We ran vdW-DF-cx on tetragonal Tl2SbF5 in P4mm, no. 99 and found that its V/N is 24.3 Å3/atom. When cubic LiTiIr2 in Fm-3m, no. 225 is calculated with r2SCAN meta-GGA, the mass per unit volume is 13.55 g/cm^3, the crystal binding energy relative to isolated atoms is 5.84 eV atom⁻¹ and the DOS(E_F) is 0.53 per eV per atom. We ran DFT (PBEsol) on tetragonal Li2Be4Al2B3 in I4/mmm, no. 139 and found that its mass per unit volume is 2.06 g/cm^3 and its DOS(E_F) is 0.20 per eV per atom. When MnNbO4 in I41md is calculated with r²SCAN+rVV10, the maximum eigenvalue of the hole effective-mass tensor is 17.32 m_e, the VB1–VB2 splitting at the VBM is 0.25 eV, the minimum interband spacing to the next-higher band over near-edge electron states is 0.00 eV and the smallest separation ΔE_min to the next band for near-edge hole states is 0.00 eV. We ran r²SCAN with spin-orbit coupling on trigonal InTe in P-3m1, no. 164 and found that its E_inv (r2SCAN, negative for inverted bands) is 0.47 eV. When tetragonal LuAg2 in I4/mmm, no. 139 is calculated with r2SCAN meta-GGA, the formation energy is -0.31 eV atom⁻¹. When trigonal LiMgHfH5 in P3m1, no. 156 is calculated with phonons alone in PBEsol, at 300 K, the electron mean free path λ (300 K) is 14.6 nm. When Y6B7F6 in C2/m is calculated with r²SCAN+rVV10, the V/N is 12.8 Å3/atom.